ZrFeCo<sub>2</sub> (space group No. 166) | r2SCAN | Zr 4d orbital occupancy per atom: 3.2 | band center ε_4d − E<sub>F</sub> of occupied Zr states: -2.57 eV | Fe 3d orbital occupancy per atom: 6.7 | band center ε_3d − E<sub>F</sub> of occupied Fe states: -3.05 eV | Co 3d orbital occupancy per atom: 7.8 | band center ε_3d − E<sub>F</sub> of occupied Co states: -2.54 eV
Cs<sub>3</sub>RbAu<sub>2</sub>Bi<sub>2</sub> (space group No. 6) | r²SCAN+rVV10 | Bi 6s orbital occupancy per atom: 1.8 | VBM-referenced center of mass of the occupied Bi 6s partial DOS: -10.20 eV | Bi 6p orbital occupancy per atom: 4.3 | VBM-referenced center of mass of the occupied Bi 6p partial DOS: -1.31 eV
SmNiGe2 (space group Cmcm) | r2SCAN | Ge 4p orbital occupancy per atom: 2.9 | band center ε_4p − E<sub>F</sub> of occupied Ge states: -3.46 eV
La<sub>3</sub>Ag<sub>2</sub>Ga (space group No. 164) | r2SCAN | La 5d orbital occupancy per atom: 2.2 | band center ε_5d − E<sub>F</sub> of occupied La states: -1.80 eV | La 4f orbital occupancy per atom: 0.1 | band center ε_4f − E<sub>F</sub> of occupied La states: -1.35 eV | Ag 4d orbital occupancy per atom: 9.7 | band center ε_4d − E<sub>F</sub> of occupied Ag states: -5.07 eV
Rh<sub>2</sub>AuZn<sub>3</sub> (space group No. 123) | r2SCAN | Rh 4d orbital occupancy per atom: 8.8 | band center ε_4d − E<sub>F</sub> of occupied Rh states: -2.12 eV | Au 5d orbital occupancy per atom: 9.8 | band center ε_5d − E<sub>F</sub> of occupied Au states: -5.11 eV | Zn 3d orbital occupancy per atom: 10 | band center ε_3d − E<sub>F</sub> of occupied Zn states: -7.14 eV
Nb2V3P2 (space group C2/m) | r2SCAN | Nb 4d orbital occupancy per atom: 4.4 | band center ε_4d − E<sub>F</sub> of occupied Nb states: -2.53 eV | V 3d orbital occupancy per atom: 4.0 | band center ε_3d − E<sub>F</sub> of occupied V states: -2.01 eV | P 3p orbital occupancy per atom: 3.6 | band center ε_3p − E<sub>F</sub> of occupied P states: -5.14 eV
Ni<sub>2</sub>Pt<sub>6</sub>Sn (space group No. 12) | r2SCAN | Sn 5p orbital occupancy per atom: 2.7 | band center ε_5p − E<sub>F</sub> of occupied Sn states: -5.14 eV
Fe<sub>3</sub>Al<sub>2</sub>Si<sub>4</sub> (space group No. 63) | r2SCAN | Fe 3d orbital occupancy per atom: 7.2 | band center ε_3d − E<sub>F</sub> of occupied Fe states: -2.24 eV | Al 3p orbital occupancy per atom: 2.1 | band center ε_3p − E<sub>F</sub> of occupied Al states: -5.17 eV | Si 3p orbital occupancy per atom: 2.8 | band center ε_3p − E<sub>F</sub> of occupied Si states: -5.03 eV
TiTaW<sub>4</sub> (space group No. 65) | r2SCAN | Ti 3d orbital occupancy per atom: 2.8 | band center ε_3d − E<sub>F</sub> of occupied Ti states: -1.57 eV | Ta 5d orbital occupancy per atom: 4.0 | band center ε_5d − E<sub>F</sub> of occupied Ta states: -2.19 eV | W 5d orbital occupancy per atom: 5.0 | band center ε_5d − E<sub>F</sub> of occupied W states: -2.25 eV
BaSr<sub>2</sub>LaIn<sub>4</sub> (space group No. 166) | r2SCAN | In 5s orbital occupancy per atom: 1.5 | band center ε_5s − E<sub>F</sub> of occupied In states: -5.21 eV | In 5p orbital occupancy per atom: 2.5 | band center ε_5p − E<sub>F</sub> of occupied In states: -1.27 eV
Ag<sub>2</sub>CuAsO<sub>4</sub> (space group No. 1) | r2SCAN | As 4p orbital occupancy per atom: 1.2 | VBM-referenced center of mass of the occupied As 4p partial DOS: -6.72 eV | O 2p orbital occupancy per atom: 5.0 | VBM-referenced center of mass of the occupied O 2p partial DOS: -4.62 eV
La2YCo2B2N3 (space group I4/mmm) | r2SCAN | La 5d orbital occupancy per atom: 1.7 | band center ε_5d − E<sub>F</sub> of occupied La states: -3.16 eV | La 4f orbital occupancy per atom: 0.2 | band center ε_4f − E<sub>F</sub> of occupied La states: -2.29 eV | Y 4d orbital occupancy per atom: 1.4 | band center ε_4d − E<sub>F</sub> of occupied Y states: -2.79 eV
Cs<sub>2</sub>K<sub>2</sub>PuO<sub>6</sub> (space group No. 12) | r2SCAN | Cs 5p orbital occupancy per atom: 5.9 | VBM-referenced center of mass of the occupied Cs 5p partial DOS: -7.35 eV | K 3p orbital occupancy per atom: 6.0 | VBM-referenced center of mass of the occupied K 3p partial DOS: -11.93 eV | Pu 6d orbital occupancy per atom: 1.7 | VBM-referenced center of mass of the occupied Pu 6d partial DOS: -2.80 eV
Ba2SnS4 (space group Pna21) | r²SCAN+rVV10 | Ba 5p orbital occupancy per atom: 6.0 | VBM-referenced center of mass of the occupied Ba 5p partial DOS: -11.85 eV | Sn 5s orbital occupancy per atom: 1.1 | VBM-referenced center of mass of the occupied Sn 5s partial DOS: -8.07 eV | Sn 5p orbital occupancy per atom: 2.1 | S 3p orbital occupancy per atom: 5.1
CrAlSi (space group Fdd2) | r2SCAN | Cr 3d orbital occupancy per atom: 5.5 | band center ε_3d − E<sub>F</sub> of occupied Cr states: -1.75 eV | Al 3p orbital occupancy per atom: 2.1 | band center ε_3p − E<sub>F</sub> of occupied Al states: -4.65 eV | Si 3p orbital occupancy per atom: 2.8 | band center ε_3p − E<sub>F</sub> of occupied Si states: -4.21 eV
Ca<sub>2</sub>Ag<sub>7</sub>Al<sub>3</sub> (space group No. 10) | r2SCAN | Ag 4d orbital occupancy per atom: 9.8 | band center ε_4d − E<sub>F</sub> of occupied Ag states: -5.26 eV | Al 3p orbital occupancy per atom: 2.9 | band center ε_3p − E<sub>F</sub> of occupied Al states: -2.89 eV
tetragonal urea (carbamide) | r²SCAN+rVV10 | N 2p orbital occupancy per atom: 4.2 | VBM-referenced center of mass of the occupied N 2p partial DOS: -4.79 eV
Sc4RhZn2Al (space group R-3m) | r2SCAN | Al 3p orbital occupancy per atom: 2.9 | band center ε_3p − E<sub>F</sub> of occupied Al states: -2.32 eV
AgCu<sub>3</sub>Se<sub>2</sub> (space group No. 12) | r2SCAN | Ag 4d orbital occupancy per atom: 9.9 | band center ε_4d − E<sub>F</sub> of occupied Ag states: -4.46 eV | Cu 3d orbital occupancy per atom: 9.8 | band center ε_3d − E<sub>F</sub> of occupied Cu states: -2.92 eV | Se 4p orbital occupancy per atom: 4.8 | band center ε_4p − E<sub>F</sub> of occupied Se states: -4.03 eV
La<sub>2</sub>AgIn<sub>2</sub> (space group No. 12) | r2SCAN | In 5s orbital occupancy per atom: 1.2 | band center ε_5s − E<sub>F</sub> of occupied In states: -5.41 eV | In 5p orbital occupancy per atom: 2.3 | band center ε_5p − E<sub>F</sub> of occupied In states: -1.49 eV
Ba2AuIn7 (space group P-4m2) | r2SCAN | Ba 5p orbital occupancy per atom: 6.0 | band center ε_5p − E<sub>F</sub> of occupied Ba states: -14.09 eV | Au 5d orbital occupancy per atom: 9.7 | band center ε_5d − E<sub>F</sub> of occupied Au states: -4.33 eV | In 5s orbital occupancy per atom: 1.2 | band center ε_5s − E<sub>F</sub> of occupied In states: -5.71 eV
LaLuO<sub>2</sub> (space group No. 166) | r2SCAN | Lu 4f orbital occupancy per atom: 14 | band center ε_4f − E<sub>F</sub> of occupied Lu states: -5.79 eV | O 2p orbital occupancy per atom: 4.8 | band center ε_2p − E<sub>F</sub> of occupied O states: -6.32 eV
K3AgCu2F9 (space group P-1) | r²SCAN+U | F 2p orbital occupancy per atom: 5.7 | VBM-referenced center of mass of the occupied F 2p partial DOS: -3.38 eV
Cs<sub>2</sub>NaCeBr<sub>6</sub> double perovskite | r²SCAN+U | Cs 5p orbital occupancy per atom: 6.0 | VBM-referenced center of mass of the occupied Cs 5p partial DOS: -8.14 eV | Ce 5d orbital occupancy per atom: 1.7 | Ce 4f orbital occupancy per atom: 1.2 | VBM-referenced center of mass of the occupied Ce 4f partial DOS: -0.17 eV | Br 4p orbital occupancy per atom: 5.6